[r²SCAN] Ca8 P1 Zn2 (C2/m): Vzz(Zn) = -5.07 ×10²¹ V/m², ηQ(Zn) = 0.48, Zn quadrupolar coupling constant CQ (absolute value) = 15.0 MHz, position of the highest-frequency peak in the zinc NQR spectrum = 4.31 MHz, Vzz(P) = 3.06 ×10²¹ V/m², ηQ(P) = 0.56
[r²SCAN] BaCoIn6 (P4/mmm): maximum ρλ over the transport axes = 31.2 ×10⁻¹⁶ Ω m²
[r²SCAN] Au3 Ba1 La1 (Cmcm): intensity reflection coefficient at 450 nm = 43 %, intensity reflection coefficient at 550 nm = 46 %, intensity reflection coefficient at 633 nm = 47 %, intensity reflection coefficient at 650 nm = 48 %
[r²SCAN] Ir3 Ti2 Y1 (P4/mmm): density of electronic states at εF = 0.24 per eV per atom
[r²SCAN] Cr1 Np1 S6 Sr2 (P21/c): net spin moment = 0.50 μ_B/atom
[r2SCAN+rVV10 shifted to the HSE06 gap] Cl14 Fe1 Hg1 (C2): refractive index extrapolated to infinite wavelength = 2.16, optical permittivity ε_opt = 4.69, index of refraction at 589 nm = 2.38, optical anisotropy Δn in the long-wavelength limit = 0.372, birefringence Δn at 589 nm = 0.534, absorption threshold for vertical transitions at α = 1 μm⁻¹ = 1.27 eV
[r2SCAN+rVV10] Ba4AlSb4 (P42/nmc): ε2^inter(0.5 eV) = 13, ε2^inter(0.75 eV) = 4.1, ε2^inter(1 eV) = 2.3, ε2^inter(1.25 eV) = 2.8, ε2^inter(1.5 eV) = 4.2, ε2^inter(2 eV) = 5.1
[r²SCAN] C3 Ga3 Hf4 Mo2 (C2/c): density of electronic states at εF = 0.27 per eV per atom